DFT results

intermetallic FeAu₂Rh [No. 119], under 4 GPa pressure; r2SCAN meta-GGA (remark: without LO-TO splitting); highest zone-center phonon frequency 193 cm⁻¹
ZrTiBSe [No. 160]; DFT (PBEsol); density of states within about 0.2 eV of the Fermi level 0.497 states/eV per atom; mean Fermi velocity 3.595 10⁵ m/s; shear modulus (Hill average) 101.1 GPa; Young's modulus (Hill average) 245.7 GPa; elastic constant C11 251.7 GPa; elastic constant C12 81.42 GPa